{"formula": "carbon", "sg": "Fd-3m, #227", "case": "complex of a substitutional B dopant and a substitutional N dopant, charge -1, Cs symmetry, atom: the defect's B, with 1 N and 3 C as neighbours", "xc": "r2SCAN meta-GGA", "largest eigenvalue of the on-site force-constant matrix (all other atoms held fixed) [eV/Å²]": 42.6, "self-force constant along the middle principal axis with the rest of the lattice frozen [eV/Å²]": 41.3, "self-force constant along the softest principal axis with the rest of the lattice frozen [eV/Å²]": 38.1}
{"formula": "cubic scandium sesquioxide", "case": "complex of a missing O atom and a H interstitial defect, charge -1, C1 symmetry, atom: the defect's H, with 3 Sc and 2 O as neighbours", "xc": "r2SCAN meta-GGA", "largest eigenvalue of the on-site force-constant matrix (all other atoms held fixed) [eV/Å²]": 8.43, "self-force constant along the middle principal axis with the rest of the lattice frozen [eV/Å²]": 3.70, "self-force constant along the softest principal axis with the rest of the lattice frozen [eV/Å²]": 1.74, "decrease in harmonic zero-point energy on replacing hydrogen with deuterium [meV]": 57}
{"formula": "hexagonal gallium mononitride", "case": "complex of Mn at the Ga position and S at the N position, charge +1, Cs symmetry, atom: the defect's S, with 3 Ga and 1 Mn as neighbours", "xc": "r2SCAN meta-GGA", "largest eigenvalue of the on-site force-constant matrix (all other atoms held fixed) [eV/Å²]": 16.6, "self-force constant along the middle principal axis with the rest of the lattice frozen [eV/Å²]": 15.9, "self-force constant along the softest principal axis with the rest of the lattice frozen [eV/Å²]": 14.0}
{"formula": "zincblende Si0.5Ge0.5", "case": "complex of Sb at the Si position and a F interstitial defect, an ordered alloy, charge 0, Cs symmetry, atom: the defect's F, with 1 Si as neighbours", "xc": "r2SCAN meta-GGA", "remark": "the defect has a further local mode, which wasn't calculated", "largest eigenvalue of the on-site force-constant matrix (all other atoms held fixed) [eV/Å²]": 6.36, "self-force constant along the middle principal axis with the rest of the lattice frozen [eV/Å²]": 4.52, "self-force constant along the softest principal axis with the rest of the lattice frozen [eV/Å²]": 3.93}
{"formula": "ZrSiO4", "sg": "I41/amd", "case": "Al on Si's site next to N on O's site, charge +3, C1 symmetry, atom: the defect's N, with 1 O as neighbours", "xc": "r2SCAN meta-GGA", "largest eigenvalue of the on-site force-constant matrix (all other atoms held fixed) [eV/Å²]": 92.2, "self-force constant along the middle principal axis with the rest of the lattice frozen [eV/Å²]": 3.47, "self-force constant along the softest principal axis with the rest of the lattice frozen [eV/Å²]": 2.17}
{"formula": "w-aluminium nitride", "case": "complex of Si at the Al position and a native N interstitial, charge 0, Cs symmetry, atom: the defect's N, with 1 N, 1 Si and 3 Al as neighbours", "xc": "r2SCAN meta-GGA", "largest eigenvalue of the on-site force-constant matrix (all other atoms held fixed) [eV/Å²]": 54.6, "self-force constant along the middle principal axis with the rest of the lattice frozen [eV/Å²]": 23.2, "self-force constant along the softest principal axis with the rest of the lattice frozen [eV/Å²]": 5.49}
{"formula": "zincblende gallium monophosphide", "case": "O at the P position, charge 0, C3v symmetry, atom: the defect's O, with 3 Ga as neighbours", "xc": "r2SCAN meta-GGA", "largest eigenvalue of the on-site force-constant matrix (all other atoms held fixed) [eV/Å²]": 8.81, "self-force constant along the middle principal axis with the rest of the lattice frozen [eV/Å²]": 8.77, "self-force constant along the softest principal axis with the rest of the lattice frozen [eV/Å²]": 2.28}
{"formula": "cubic yttrium sesquioxide", "sg": "Ia-3, #206", "case": "complex of Si at the Y position and Zr at the Y position, charge 0, C1 symmetry, atom: the defect's Si, with 3 O and 3 Y as neighbours", "xc": "r2SCAN meta-GGA", "largest eigenvalue of the on-site force-constant matrix (all other atoms held fixed) [eV/Å²]": 30.6, "self-force constant along the middle principal axis with the rest of the lattice frozen [eV/Å²]": 27.9, "self-force constant along the softest principal axis with the rest of the lattice frozen [eV/Å²]": 21.6}